DFT (r2SCAN) run on In5MgCa4 in P4/mmm, tetragonal finished: electrons per atom (filled shells, In 5s) = 1.6, band centre from the Fermi level (filled shells, In 5s) = -5.27 eV, electrons per atom (filled shells, In 5p) = 2.7, band centre from the Fermi level (filled shells, In 5p) = -1.83 eV
DFT (r2SCAN) run on Fe4VZr5 in P4/mmm, tetragonal finished: net moment = 0.00 μB per atom
DFT (r2SCAN) run on ScAcO3 in Imma, orthorhombic finished: field gradient Vzz (Sc) = -1.06 ×10²¹ V/m², field gradient's asymmetry (Sc) = 0.07, quadrupole coupling size (Sc) = 5.62 MHz, highest NQR line (Sc) = 1.20 MHz, field gradient Vzz (Ac) = -25.0 ×10²¹ V/m², field gradient's asymmetry (Ac) = 0.77
DFT (r2SCAN) run on ZnCd2MgO4 in Imma, orthorhombic finished: calculated least direct gap = 0.99 eV
r2SCAN+U run on RaMnAs2O8 in C2/m, monoclinic finished: field gradient Vzz (As) = -5.97 ×10²¹ V/m², field gradient's asymmetry (As) = 0.15, quadrupole coupling size (As) = 44.9 MHz, highest NQR line (As) = 22.5 MHz
DFT (r2SCAN) run on SnIn5 in C2/m, monoclinic finished: mean Bader charge (In) = 0.03 e, mean Bader charge (Sn) = -0.15 e
DFT (r2SCAN) run on HfBa2O2S2 in I4/mmm, tetragonal finished: electrons per atom (filled shells, Ba 5p) = 5.9, band centre from the valence band top (filled shells, Ba 5p) = -11.18 eV, electrons per atom (filled shells, Hf 5d) = 2.0, band centre from the valence band top (filled shells, Hf 5d) = -3.00 eV, electrons per atom (filled shells, O 2p) = 5.1, band centre from the valence band top (filled shells, O 2p) = -2.64 eV
DFT (r2SCAN) run on AlMnNb in Imma, orthorhombic finished: nearest neighbours (Mn–Mn) = 2.47 Å, nearest neighbours (Mn–Al) = 2.53 Å, nearest neighbours (Nb–Al) = 2.94 Å
r2SCAN+rVV10 run on Eu2PI in R-3m finished: electrons per atom (filled shells, Eu 5d) = 1.5, electrons per atom (filled shells, Eu 4f) = 6.9, band centre from the Fermi level (filled shells, Eu 4f) = -0.25 eV, electrons per atom (filled shells, P 3p) = 3.9, band centre from the Fermi level (filled shells, P 3p) = -2.25 eV, electrons per atom (filled shells, I 5p) = 5.2
DFT (r2SCAN) run on Zr3Fe2Cu2P4 in P-3m1 finished: energy of formation = -0.88 eV per atom
DFT (r2SCAN) run on AuPd8 in I4/mmm, tetragonal finished: states at Fermi level with spin-orbit coupling = 1.65 per eV per atom
DFT (r2SCAN) run on SnCu5As in P4/mmm, tetragonal finished: interband ε2 (3 eV) = 14, interband ε2 (5 eV) = 7.3
DFT (r2SCAN) run on Ti4Ge3Si in P21/m, monoclinic finished: elastic constant (C11) = 281 GPa, elastic constant (C12) = 78.1 GPa, elastic constant (C13) = 77.0 GPa, elastic constant (C22) = 249 GPa, elastic constant (C23) = 110 GPa, elastic constant (C33) = 212 GPa
DFT (r2SCAN) run on Co3ZrSi2 in P6/mmm, hexagonal finished: mean Bader basin volume (Zr) = 13.4 Å³, mean Bader basin volume (Co) = 12.9 Å³, mean Bader basin volume (Si) = 11.6 Å³
r2SCAN shifted to the HSE06 gap run on Gd3O4Br in Cmcm finished: refractive index at long wavelengths = 1.96, electronic permittivity = 3.84, refractive index at 589 nm = 1.99, birefringence at long wavelengths = 0.007, birefringence at 589 nm = 0.009, Abbe number = 39
DFT (r2SCAN) run on Ba2PtF6 in Cmce finished: shear modulus = 12.2 GPa, Young's modulus = 34.4 GPa, Poisson ratio = 0.41, density = 5.85 g/cm³, hydrostatic bulk modulus = 60.6 GPa, universal anisotropy index = 1.2
DFT (r2SCAN) run on SrPd5As3 in Cmcm finished: permittivity at 633 nm (ε1) = -5.0, permittivity at 633 nm (ε2) = 17
DFT (r2SCAN) run on IrTiSrO6 in P312, trigonal finished: Curie Weiss temperature = -183 K
r2SCAN+rVV10 run on MnBeTlTe3 in Cmcm, orthorhombic finished: states at the Fermi level per eV per atom of its element (Tl 6s) = 0.078, states at the Fermi level per eV per atom of its element (Tl 6p) = 0.12, states at the Fermi level per eV per atom of its element (Mn 3d) = 0.26, states at the Fermi level per eV per atom of its element (Te 5s) = 0.010, states at the Fermi level per eV per atom of its element (Te 5p) = 0.51
r2SCAN+rVV10 run on MoSeS3Cl in P-1 finished: energy above hull = 53 meV/atom, cohesive energy = 3.78 eV/atom, density = 3.80 g/cm³
DFT (r2SCAN) run on CrCoAl12 in Amm2 finished: volume = 15.0 Å³ per atom
DFT (r2SCAN) run on EuNi2Si2 in I4/mmm (remark: metallic, and in good metals electrons carry most of the heat) finished: electronic thermal conductivity by Wiedemann Franz at 300 K (PBEsol) = 33 W/(m K), bulk over shear modulus = 1.77, longitudinal sound speed = 5.35 km/s, transverse sound speed = 3.04 km/s, mean sound speed = 3.38 km/s, Debye temperature = 403 K, minimum lattice thermal conductivity = 1.0 W/(m K)
DFT (r2SCAN) run on Cu2CdSnSeS3 in Cm finished: elastic constant (C11) = 115 GPa, elastic constant (C12) = 36.8 GPa, elastic constant (C13) = 57.6 GPa, elastic constant (C22) = 110 GPa, elastic constant (C23) = 58.8 GPa, elastic constant (C33) = 87.4 GPa
DFT (r2SCAN) run on zirconium cobalt hydride in Cmcm, orthorhombic finished: log moment slope with log volume = 1.05, hydrostatic bulk modulus = 148 GPa